{"formula": "amorphous In-Zn oxide (In:Zn = 2:1)", "case": "Zn atom (bonded to 4 O; 3.78 Å from the defect) at interstitial H (charge +1; as a hydroxyl; nearest metals Zn at 2.4 Å, Zn at 2.5 Å, Zn at 2.5 Å, In at 2.8 Å and Zn at 2.9 Å)", "xc": "HSE06 on r²SCAN geometries", "remark": "such values missed their lab check; a learned potential made the glass", "⁶⁷Zn quadrupolar coupling constant C_Q [MHz]": 20.9}